CsZnMnF6 (Imma) by r2SCAN+U → electron density-of-states effective mass 10 m_0, Nc at 300 K 8.4e+20 per cm³, splitting between the lowest CB and the next like-spin CB 0.00 eV, mh 7.9 m_0, valence-band density-of-states effective mass 9.5 m_0, valence band effective density of states Nv at 300 K 7.3e+20 per cm³
Rb2CuAuF8 (Immm) by DFT-r2SCAN → electron density-of-states effective mass 8.4 m_0, Nc at 300 K 6.1e+20 per cm³, splitting between the lowest and second-lowest conduction bands 1.65 eV, mh 9.9 m_0, valence-band density-of-states effective mass 11 m_0, valence band effective density of states Nv at 300 K 8.8e+20 per cm³
K2SrNpCl8 (P2/m) by r2SCAN+rVV10 → electron density-of-states effective mass 11 m_0, Nc at 300 K 8.6e+20 per cm³, splitting between the lowest CB and the next like-spin CB 0.00 eV, separation between Ec↑ and Ec↓ 0.97 eV, mh 1.7 m_0, valence-band density-of-states effective mass 1.7 m_0
Mn2GaCr3S8 (R-3m) by DFT-r2SCAN → electron density-of-states effective mass 0.55 m_0, Nc at 300 K 1e+19 per cm³, splitting between the lowest CB and the next like-spin CB 0.56 eV, mh 2.4 m_0, valence-band density-of-states effective mass 4.0 m_0, valence band effective density of states Nv at 300 K 2e+20 per cm³
Na2AgSrF8 (P-1) by DFT-r2SCAN → electron density-of-states effective mass 12 m_0, Nc at 300 K 1e+21 per cm³, splitting between the lowest CB and the next like-spin CB 0.00 eV, mh 2.7 m_0, valence-band density-of-states effective mass 8.2 m_0, valence band effective density of states Nv at 300 K 5.9e+20 per cm³
ThOsH6 (R-3m) by DFT-r2SCAN → electron density-of-states effective mass 3.9 m_0, Nc at 300 K 1.9e+20 per cm³, splitting between the lowest and second-lowest conduction bands 0.92 eV, mh 2.6 m_0, valence-band density-of-states effective mass 12 m_0, valence band effective density of states Nv at 300 K 1e+21 per cm³
LaVO2(IO3)4·H2O (P21) by DFT-r2SCAN → electron density-of-states effective mass 13 m_0, Nc at 300 K 1.1e+21 per cm³, splitting between the lowest and second-lowest conduction bands 0.00 eV, mh 15 m_0, valence-band density-of-states effective mass 9.1 m_0, valence band effective density of states Nv at 300 K 6.9e+20 per cm³
Ca2SeBr2 (P-3m1) by r2SCAN+rVV10 → electron density-of-states effective mass 1.6 m_0, Nc at 300 K 4.9e+19 per cm³, splitting between the lowest and second-lowest conduction bands 1.59 eV, mh 1.5 m_0, valence-band density-of-states effective mass 3.2 m_0, valence band effective density of states Nv at 300 K 1.4e+20 per cm³
NaTl(SeO4)2 (C2/m) by DFT-r2SCAN → electron density-of-states effective mass 0.61 m_0, Nc at 300 K 1.2e+19 per cm³, splitting between the lowest and second-lowest conduction bands 2.89 eV, mh 3.0 m_0, valence-band density-of-states effective mass 4.0 m_0, valence band effective density of states Nv at 300 K 2e+20 per cm³
CeVO3 (P21/c) by r2SCAN+U → electron density-of-states effective mass 7.9 m_0, Nc at 300 K 5.6e+20 per cm³, splitting between the lowest CB and the next like-spin CB 0.00 eV, separation between Ec↑ and Ec↓ 0.03 eV, mh 30 m_0, valence-band density-of-states effective mass 10 m_0
Ag2Ga2SeS3 (C2) by DFT-r2SCAN → electron density-of-states effective mass 0.17 m_0, Nc at 300 K 1.7e+18 per cm³, splitting between the lowest and second-lowest conduction bands 1.57 eV, mh 0.85 m_0, valence-band density-of-states effective mass 1.0 m_0, valence band effective density of states Nv at 300 K 2.7e+19 per cm³
CeCmCl5 (P21/m) by r2SCAN+U → electron density-of-states effective mass 11 m_0, Nc at 300 K 9.5e+20 per cm³, splitting between the lowest CB and the next like-spin CB 0.04 eV, mh 4.7 m_0, valence-band density-of-states effective mass 4.5 m_0, valence band effective density of states Nv at 300 K 2.4e+20 per cm³
Na3SiO3(OH)·H2O (P21/c) by DFT-r2SCAN → electron density-of-states effective mass 0.48 m_0, Nc at 300 K 8.3e+18 per cm³, splitting between the lowest and second-lowest conduction bands 1.50 eV, mh 28 m_0, valence-band density-of-states effective mass 14 m_0, valence band effective density of states Nv at 300 K 1.3e+21 per cm³
Mg2SeBr2 (P-3m1) by r2SCAN+rVV10 → electron density-of-states effective mass 1.0 m_0, Nc at 300 K 2.5e+19 per cm³, splitting between the lowest and second-lowest conduction bands 1.71 eV, mh 1.2 m_0, valence-band density-of-states effective mass 3.6 m_0, valence band effective density of states Nv at 300 K 1.7e+20 per cm³
PbCu(CO3)2 (P-1) by DFT-r2SCAN → electron density-of-states effective mass 16 m_0, Nc at 300 K 1.6e+21 per cm³, splitting between the lowest CB and the next like-spin CB 2.81 eV, mh 3.7 m_0, valence-band density-of-states effective mass 4.5 m_0, valence band effective density of states Nv at 300 K 2.4e+20 per cm³
CsLaMgI6 (P312) by r2SCAN+rVV10 → electron density-of-states effective mass 13 m_0, Nc at 300 K 1.2e+21 per cm³, splitting between the lowest and second-lowest conduction bands 0.00 eV, mh 4.2 m_0, valence-band density-of-states effective mass 10 m_0, valence band effective density of states Nv at 300 K 8.5e+20 per cm³